First-principles data

HfNSc in P3m1 / r2SCAN-L / mean density of states in a window of roughly ±0.4 eV centred on EF: 0.701 states/eV per atom
InMg₅ in Amm2, (100) facet, 6.5 Å film / HSE03 / calculated electronic band gap: 0.00 eV
Cd₂Hg₂STe₃ in Cm / DFT (r2SCAN) / unit-cell edge length a: 14.99 Å / b lattice parameter: 4.537 Å / unit cell dimension c: 7.843 Å / density: 6.587 g cm⁻³ / average distance from each atom to its closest neighbor: 2.695 Å / cell angle beta (conventional cell): 100.3 deg
MgSiO3 post-perovskite in Cmcm, Co substituting for Mg, 1 in 6 / hybrid DFT (HSE06) / unit-cell edge length a: 2.683 Å / b lattice parameter: 9.136 Å / unit cell dimension c: 6.643 Å / mean dopant-site bond length (CN = 8): 2.209 Å / per-atom volume change ΔV/V0: 0.741 %
fcc Au, Ge substitutional (GeAu), 1 in 27 / r2SCAN+SOC (remark: doubtful) / mean density of states in a window of roughly ±0.4 eV centred on EF: 0.275 states/eV per atom
A15 Cr₃Ge, substitutional Ni impurity at the Ge site (NiGe), 1 in 8 / DFT (LDA) (remark: doubtful: it includes the strain energy of another functional's geometry) / ΔE_sub: 0.81 eV
Mg2ZrNi9 in R-3m / vdW-DF2 (remark: doubtful) / spin polarisation near the Fermi level: -4.08 % / maximum site-projected spin moment: 0.068 Bohr magnetons
GeO₂SiSr₆ in Pmn2₁ / DFT (r2SCAN) / directional harmonic mean hole mass ⟨1/mh*⟩⁻¹: 0.201 mₑ / energy relative to the composition-weighted average of Sr₃SiO and Sr₃GeO in their Pnma forms: 0.005 meV/atom
CoO2, Ru substituting for Co in a sheet, 1 in 12 / DFT (r2SCAN) / ΔE_sub: -0.38 eV
K₂NaNbO₄ in I4̄, (100) facet, 5.7 Å film / vdW-DF2 / EA: 0.80 eV
CsRbAuCl in R3m / MS0 / directional harmonic mean hole mass ⟨1/mh*⟩⁻¹: 3.608 mₑ
Sc4In2AlN7 in C2/m, neutral Sc-on-In antisite, 42-atom cell, from the pure elements / r2SCAN+D3(BJ)-ATM / defect formation energy: -4.68 eV
LaBiO2Te in I4mm, (100) surface, 6.1 Å film / HSE03 / EA: 4.12 eV
AgAu3Sb4Te4 in Cm / DFT (r2SCAN) / mean density of states in a window of roughly ±0.4 eV centred on EF: 0.255 states/eV per atom / ω_max(Γ) of the simulation cell: 179.3 cm-1 / energy relative to the composition-weighted average of AgSbTe and AuSbTe in their C2/m forms: 6.520 meV/atom
Pb4SeTe3 in Pmmm, Bi substituting for Pb (site 2 of 3), 1 in 16 / mBEEF (remark: doubtful: it includes the strain energy of another functional's geometry) / ΔE_sub: 0.99 eV
Y2ScAlO6 in P21/c, Lu substituting for Y, 1 in 8 / DFT (r2SCAN) / calculated widest DOS gap near the Fermi level EF: 5.109 eV / calculated E_gap (HOMO-LUMO): 5.109 eV
Al₃Fe₄V in P4/mmm, substitutional Sn impurity at the Al site (Sn_{Al}) (site 2 of 2), 1 in 12 / MS-B86bl / mean density of states in a window of roughly ±0.4 eV centred on EF: 0.567 states/eV per atom / maximum site-projected spin moment: 0.629 Bohr magnetons
cubic F₂Hg, (110) facet, 15.7 Å film / DFT-PBEsol / EA: 6.43 eV
YScTa2Ir4Sb4 in Pm / hybrid DFT (HSE06) / unit-cell edge length a: 6.275 Å / b lattice parameter: 4.440 Å / unit cell dimension c: 8.888 Å / density: 11.75 g cm⁻³ / average distance from each atom to its closest neighbor: 2.626 Å / cell angle beta (conventional cell): 90.23 deg
NiO₄W in P2₁/c, (001) facet, 10.0 Å film / TASK / net spin moment: 0.33 μB per atom
Ge₈Si₅Sn₃ in R3m, substitutional Sb impurity at the Ge site (SbGe) (site 5 of 8), 1 in 24 / DFT (LDA) / mean density of states in a window of roughly ±0.4 eV centred on EF: 0.157 states/eV per atom
Mo₂PdV₃ in P4/mmm, (110) facet, 8.7 Å film / DFT (r2SCAN) / workfunction: 4.64 eV
RuTi₃ in P4/mmm, (110) facet, 8.6 Å film / DFT-PBEsol / mean density of states in a window of roughly ±0.2 eV centred on EF: 0.999 states/eV per atom
AlSe₂Y₃ in Immm, (001) facet, 6.3 Å film / DFT-PBEsol / specific surface energy: 1.19 J m⁻²